C14H13BrO3 in P-1 | HSE06 | theoretical E_gap 4.40 eV